With r2SCAN, we obtain for an iron substitutional on carbon (Fe<sub>C</sub>) in 4H-SiC (4H polytype, quasi-cubic (k) C site, neutral, Fe relaxed off the site, like an interstitial beside a vacancy) a distance from Fe to Si (the 3 nearest Si among the neighbors of Fe and of its starting site) of 2.05 Å, a stretching force constant between Fe and Si (the 3 nearest Si among the neighbors of Fe and of its starting site) of 16.0 eV/Å², a distance from Fe to C (the nearest C among the neighbors of Fe and of its starting site) of 2.25 Å, a stretching force constant between Fe and C (the nearest C among the neighbors of Fe and of its starting site) of 2.7 eV/Å², a distance from Fe to C (the 2nd to 3rd nearest C among the neighbors of Fe and of its starting site) of 2.27 Å and a stretching force constant between Fe and C (the 2nd to 3rd nearest C among the neighbors of Fe and of its starting site) of 2.4 eV/Å².